CH3CH(CH)NC(CH3)NCH(CH)CH3* → CH3CH(C)NC(CH3)NCH(CH)CH3* + H* on Co(0001) by optB88-vdW//rev-vdW-DF2 (remark: not checked against measurements) => ΔrE for separately adsorbed species -0.09 eV
bare W(110), reaction Mo(NMe2)4 → C8H23MoN4* + H* (by C-H scission; Mo(NMe2)4 = tetrakis(dimethylamido)molybdenum) at a full inhibitor layer of (dimethylamino)trimethylsilane (bound by SiMe3(NMe2) → SiC5H14N* + ½ H2; 2.0 per nm²), 1.48 nm² cell by r2SCAN+rVV10 (remark: not checked against measurements; an unconfirmed saddle) => ΔETS (vs. separated reactants) 0.81 eV, activation barrier from the adsorbed state 1.40 eV, change in transition-state energy due to the inhibitor (inhibited − uninhibited, most favorable site on each) 5.20 eV
nickel disilicide (NiSi2) [#225], freestanding (111) thin film (t = 0.62 nm), 6 atomic planes, both surfaces ending in Si 0.78 Å above the adjacent Ni plane as cut, ordered O overlayer adsorbed on the upper surface at a coverage of 8 atoms nm⁻² by PBEsol on rescaled r2SCAN geometries (remark: not checked against measurements) => adsorption energy per O atom relative to ½ O2 (negative = bound, no ZPE) -2.43 eV
Y2Ni2Ga [#71], r2SCAN-relaxed structure, a < b < c by r2SCAN with spin–orbit coupling + Boltzmann transport with a constant relaxation time (remark: the same calculation in r2SCAN missed its lab check on Hall coefficients for a constant mean free path; a component's sign depends on the scattering that is assumed; so anisotropic that a polycrystal's value can lie far from the mean) => ordinary Hall coefficient R0 at 295 K in a weak field parallel to a (negative for electron-like carriers) -0.699 ×10⁻¹⁰ m³/C, low-field ordinary Hall constant at 295 K for a field applied along the b direction (positive if hole-like) 3.80 ×10⁻¹⁰ m³/C, low-field ordinary Hall coefficient RH at 295 K for B ∥ c 3.75 ×10⁻¹⁰ m³/C, ordinary ⟨RH⟩ (295 K, B → 0, orientation average) 2.29 ×10⁻¹⁰ m³/C
hydroxylated monoclinic HfO2(-111) surface (2.3 terminal OH/nm², 2.3 bridging OH/nm²), C atom (in C9H24HfN3O3; bonded to 2 H, N and C; one of 2 alike) of the adsorbed product of the step O-Hf(NEtMe)3* + O3 → O-Hf(NEtMe)2(NMeCHMe-OOOH)* (earlier: Hf(NEtMe)4 binds at O-H and loses NEtMe as HNEtMe), surface coverage 0.76 nm⁻² by r2SCAN ΔSCF on r2SCAN+rVV10 geometries (remark: its lab check passed, but had no case like this; the product may have lower forms) => binding energy Eb of the carbon 1s level with respect to the vacuum level of the surface without adsorbates (calibrated to one measured line) 290.74 eV
a-Si3N4 with 4.3 NH2/nm² and 4.3 NH/nm², reaction WF6 → WF5* + F* at a full inhibitor layer of acetylacetone (enol) (bound by Hacac + NH2* → C5H7O2* + NH3; 3.4 per nm²), less one molecule per cell,, 1.16 nm² surface unit cell, gas-phase pressure of 10 Pa by transition-state theory on optB88-vdW//r2SCAN+rVV10 (remark: not checked against measurements; a product has no bond to the surface, and might desorb; a surface atom is drawn up, over an unknown barrier; an unconfirmed saddle; its edge-sharing tetrahedra may be unusually reactive; one patch of a glass that a learned potential made; the slab has a lower form; with estimated vibrations) => log10 of the site-normalised net rate (s⁻¹) at 250 °C, parallel reactions not considered -10.4, log10 of the site-normalised net rate (s⁻¹) at 400 °C, parallel reactions not considered -7.9, log10 of the site-normalised net rate (s⁻¹) at 550 °C, parallel reactions not considered -6.2
bare (001) face of beta-Mo2N by PBEsol ΔSCF on r2SCAN+rVV10 geometries (remark: its lab check passed, but had no case like this; its calibration, in a metal, may not carry over) => bulk Mo 3d5/2 binding energy (interior line, referenced to the Fermi level, calibrated to one measured line) 228.30 eV
YF3(010), top Y atom (originally bonded to 8 F) carrying 1 C2H5 (the surface has 1 F fewer), 1.66 nm² cell by r2SCAN+rVV10 => Bader charge of the Y atom 2.35 e, total ligand charge from Bader analysis -0.63 e, outward atomic displacement of Y 0.02 Å, shortest Y-surface bond distance, d_min 2.24 Å, number of surface atoms still bonded to the Y atom 7
OH-terminated α-cristobalite SiO2(101) bearing 4.9 single Si–OH groups per square nanometer, Ga atom (bonded to 3 F, and to O of the surface) of intact adsorbed GaF3, surface coverage 0.61 nm⁻² by HSE06 ΔSCF on r2SCAN+rVV10 geometries (remark: its lab check passed, but had no case like this; its calibration, in a metal, may not carry over) => binding energy Eb of the gallium 2p3/2 level with respect to the vacuum level of the surface without adsorbates (calibrated to one measured line) 1125.04 eV
2H-tungsten diselenide [#194], Pb dopant on a W site (Pb_{W}) by DD-RSH-CAM => shortest Pb–Se bond length, q = -2 2.69 Å, off-center distance of the Pb dopant, charge state -2 0.22 Å
F-substituted H:Si(100)-(2×1) (3.4 F/nm² replacing H, originally one H per dimer atom), recoil ejection of SiF from the surface, recoil: 8.689 eV to whole SiF, direction: outward normal, Si-Si bonds to surface: 3, depth of group's Si below highest atom: 1.51 Å, cell: 1.18 nm², temperature: 0 K, one trajectory by r2SCAN molecular dynamics => largest displacement of any substrate atom when the SiF fragment breaks free of the surface 1.12 Å
otherwise clean In0.5Ga0.5As(110), reaction CH3* + H* → CH4(g) (recombinative desorption) at two bonded surface atoms (Ga-CH3 and As-H), 1.46 nm² cell by RPBE//r2SCAN+rVV10 (remark: not checked against measurements; one random arrangement of the alloy) => reaction energy ΔEr to the isolated products -0.74 eV, ΔE_rxn (adsorbed products, before desorption) -0.62 eV, energy needed to release the adsorbed product into the gas phase -0.12 eV
TaIr [#51], relaxed using the r2SCAN functional, b the shortest axis and a the longest by PBEsol + Boltzmann transport with a constant relaxation time (remark: the same calculation in r2SCAN missed its lab check on Hall coefficients for a constant mean free path; a component's sign depends on the scattering that is assumed) => ordinary Hall coefficient R0 at 295 K in a weak field parallel to a (negative for electron-like carriers) 0.908 ×10⁻¹⁰ m³/C, low-field ordinary Hall constant at 295 K for a field applied along the b direction (positive if hole-like) 1.25 ×10⁻¹⁰ m³/C, low-field ordinary Hall coefficient RH at 295 K for B ∥ c 0.893 ×10⁻¹⁰ m³/C, ordinary ⟨RH⟩ (295 K, B → 0, orientation average) 1.02 ×10⁻¹⁰ m³/C
gaseous TiMeF⁻, doublet, anion of: fluoro(methyl)titanium by ωB97X-D3(BJ) => charge on the Ti atom from Hirshfeld population analysis (HPA) -0.23 e, total Hirshfeld charge of the methyl group -0.40 e, charge on the F atom from Hirshfeld population analysis (HPA) -0.36 e, net Hirshfeld spin population at the Ti site 1.03, Hirshfeld spin population on the methyl ligand -0.03, net Hirshfeld spin population at the F site 0.01
amorphous In-Ga-Zn oxide (In:Ga:Zn = 1:4:1), In atom (with a share of the trapped electrons; neighbours O at 2.13, 2.17, 2.20 and 2.63 Å; nearest metal In at 2.92 Å; 4.36 Å from the defect) at interstitial H (charge -1; as a hydroxyl; nearest metals Ga at 2.4 Å, Zn at 2.6 Å, In at 2.8 Å, In at 2.9 Å and Ga at 3.2 Å) by LAK on r2SCAN geometries (remark: such values missed their lab check, which had only other elements; a learned potential made the glass; metals trap two of the electrons, and in HSE06 such forms are almost never as stable as charge +1) => C_Q(¹¹⁵In) -284 MHz, electric field gradient asymmetry parameter 0.53
Si2 adsorbed on the Ru (0001) facet by r2SCAN+rVV10//rev-vdW-DF2 (remark: the same calculation in rev-vdW-DF2 missed its lab check; an adsorbate's atoms are at most weakly bonded to each other) => E_form using SiH4 gas and H2 gas as references -2.38 eV
the reactant complex of the gas-phase reaction MoO2Br2 + cyclo[NHSiH2NHSiH2] → MoO2(cyclo[NSiH2NHSiH2])Br + HBr, singlet; second reactant: a molecular model of a silazane ring of two Si; surface modeled: silicon nitride by PBE0-D3(BJ)//ωB97X-D3(BJ) (remark: not checked against measurements; a structure keeps a stray imaginary mode) => enthalpy relative to the separated reactants at 298 K -55.6 kJ/mol
low-density a-InGaZnO4 model with ρ = 5.53 g·cm⁻³, H atom (neighbours Ga at 1.59 Å (which has 3 O), Zn at 1.93 Å (2 O); nearest O at 2.77 and 2.80 Å) at an O vacancy holding one H (charge -1; as H on metal; the missing O was bonded to 1 Ga and 2 Zn; nearest metals Ga at 1.8 Å, Zn at 2.1 Å, Zn at 2.6 Å, In at 2.9 Å and Ga at 3.1 Å) by r²SCAN (remark: such values missed their lab check, which had only other elements; a learned potential made the glass; the structure isn't a minimum in HSE06; it may ionize in a larger cell; metals trap two of the electrons, and in HSE06 such forms are almost never as stable as charge +1; includes a lasting rearrangement of the glass) => ²H quadrupole coupling constant C_Q 0.068 MHz, electric field gradient asymmetry parameter 0.27
the reaction CHC* → CH* + C* on Mo(110) precovered with 6.2 O per nm², 1.12 nm² cell by harmonic transition-state theory on rev-vdW-DF2 (remark: this method missed its lab check on clean surfaces' barriers) => base-10 logarithm of the forward reaction rate constant in s⁻¹ at 200 °C -0.5, base-10 logarithm of the forward reaction rate constant in s⁻¹ at 300 °C 1.9, base-10 logarithm of the forward reaction rate constant in s⁻¹ at 400 °C 3.6
bare Cu(111), reaction [C5H4N]* + Ru(tmm)(CO)3 → [C5H4N]Ru(tmm)(CO)2* + CO (Ru(tmm)(CO)3 = tricarbonyl(trimethylenemethane)ruthenium) at a full inhibitor layer of pyridine (bound by pyridine → C5H4N* + ½ H2; 4.7 per nm²), less one molecule per cell,, 1.48 nm² cell, gas at 10 Pa by transition-state theory on rev-vdW-DF2//r2SCAN+rVV10 (remark: not checked against measurements; from a constrained structure, not a true saddle; the final products' energy is unknown; with estimated vibrations) => log10 of the site-normalised net rate (s⁻¹) at 150 °C, parallel reactions not considered -33.4, log10 of the site-normalised net rate (s⁻¹) at 250 °C, parallel reactions not considered -27.1, log10 of the site-normalised net rate (s⁻¹) at 350 °C, parallel reactions not considered -22.8
non-crystalline In–Ga–Zn oxide with [In]:[Ga]:[Zn] = 5:1:6, Zn atom (bonded to 4 O; 3.98 Å from the defect) at interstitial H (charge +1; as a hydroxyl; nearest metals Zn at 2.5 Å, Zn at 2.6 Å, In at 2.7 Å, In at 3.0 Å and Zn at 3.3 Å) by r²SCAN (remark: not checked against measurements; a learned potential made the glass; without the cell's charged background, about 0.2 eV higher per unit of positive charge; with the core hole its sign may differ) => initial-state Zn 1s core-level binding energy shift relative to the Zn average in the defect-free film -0.13 eV, initial-state Zn 1s core-level binding energy shift relative to the same atom in the defect-free structure 0.08 eV
cubic BAs [F-43m], Mg on B's site by HSE (remark: may be too deep; not checked against measurements) => (0/-1) defect level above the top of the valence band 0.44 eV, (0/-1) defect level below the bottom of the conduction band 1.39 eV
NH2 adsorbed on Ir(111) precovered with 1.2 (EtCp) per nm², 1.61 nm² cell by optB88-vdW//rev-vdW-DF2 (remark: the same calculation in rev-vdW-DF2 missed its lab check on clean surfaces) => E_form using NH3 gas and H2 gas as references -0.27 eV
NiAl [Pm-3m], interstitial Br, most stable site, Br next to 4 Ni and 4 Al, Br taken from HBr with release of H2 by r2SCAN+rVV10 on rescaled r2SCAN geometries (remark: not checked against measurements; the small cell strains the interstitial, raising its energy) => heat of solution without zero-point correction 8.23 eV, solution energy E_sol with r²SCAN ZPE 8.25 eV